Simulation summary

Q: What does ωB97M-V//ωB97X-D3(BJ) give for gaseous Ti(NEt2)4 (name: tetrakis(diethylamido)titanium)?
A: The Ti 3d contribution to the orbital occupied by the extra electron at the optimized anion geometry is 91 % and the rms radius of the anion orbital holding the extra electron after geometry relaxation is 1.2 Å.